Computed values

HSE06+BSE gives SrZn2F6 (space group C2/m) (+2.4% biaxial strain in the (001) plane) an Eb^exc of the direct-exciton ground state of 1.921 eV, an E_opt (first bright exciton) of 5.518 eV and a refractive index at 589 nm including excitonic effects of 1.524. GLLB-SC predicts that orthorhombic BiK2Li4Sb (space group Pmm2) (-1.5% [001] uniaxial strain) has a theoretical smallest direct gap of 1.808 eV. PBEsol gives rhombohedral AsCl6K2Tl (space group R3) ((11-20)-plane biaxial strain: -0.8%) (remark: without LO-TO splitting) a highest phonon wavenumber at q = 0 (without LO–TO splitting) of 256 cm-1. HSE06 gives orthorhombic AlInSb2 (space group Pmmn) (remark: doubtful: it relaxed to a cell whose proportions differ from the given one's by over 8%; without LO-TO splitting) a highest phonon wavenumber at q = 0 (without LO–TO splitting) of 229 cm-1. r2SCAN gives tetragonal Ba2Ca2ClSbTe2 (space group I4/mmm) (remark: doubtful) a conduction-band effective mass of 0.40 m₀. HSE06+D3 gives CClF3 (space group Cmc21) an atomic volume of 16.9 Å^3/atom. r2SCAN predicts that CsRbCd2P2 (space group P4mm) (+0.8% biaxial strain in the (001) plane) has a theoretical smallest direct gap of 0.827 eV. r2SCAN gives triclinic Ge4Pb3Si4Sn (space group P1) a mass per unit volume of 5.939 g/cm^3, a mean nearest-neighbor separation of 2.495 Å, a cell length a of 7.286 Å, a unit-cell parameter b of 7.344 Å, a lattice constant c of 7.352 Å and an average bond length from Sn to its 4 closest atoms of 2.699 Å. r2SCAN predicts that In5As4Sb (space group I-4) (+3.6% shear strain between [001] and [110]) has a lowest zone-center optical phonon frequency (negative if imaginary) of 56.55 cm-1. PBEsol predicts that trigonal Al5As3GaSb3 (space group P3m1) has a lowest zone-center optical phonon frequency (negative if imaginary) of 33.68 cm-1, a directionally averaged lattice thermal conductivity κL at 300 K of 21.67 W/m-K, a κph(300 K) perpendicular to the c axis of 25.48 W/m-K and a Tr(κL)/3 at 300 K with zero isotopic mass variance of 21.95 W/m-K. rSCAN gives cubic AuSbSn (space group F-43m) an average Fermi velocity of 6.489 10⁵ m/s. r2SCAN gives monoclinic AlAsGa3NSb2 (space group Pm) an average DOS within approximately ±0.4 eV of the Fermi level of 0.100 states/eV per atom, a frequency of the highest optical mode at Γ in the computed cell of 523.1 cm-1 and a mixing energy relative to Ga3AlNAs3 and Ga3AlNSb3 in the Pm structure of -4.514 meV/atom.